Computed values

V_Ga-mediated Sn_Ga diffusion in wurtzite gallium mononitride (doubly negative) was studied in RPA+ on r2SCAN's orbitals (remark: this method missed its lab check), where its energy barrier for diffusion within the (0 0 1) plane equals 2.44 eV.

Within r2SCAN+rVV10 with HSE06 band edges, an Al atom occupying a Mg lattice site in tetragonal MgHgSn2As4 (I-4, tetragonal) (at the chemical potential limit most favorable to the defect) (remark: further charges may be stable) is found to have a formation energy (E_F = E_g/2) of -0.08 eV.

Within r2SCAN, the (010) surface of In2Ti2O7 (C2/m) (ending in In over 2 O) is found to have an occupied surface-state level above the bulk VBM of 0.24 eV, a depth of empty surface states below the conduction band minimum of 0.17 eV and a direction-averaged surface stress (tensile positive) of 0.5 N/m.

The (100) surface of orthorhombic LVOP (O termination above O2P, from the bulk band edges) was studied in r2SCAN+U, where its ionisation energy equals 6.44 eV.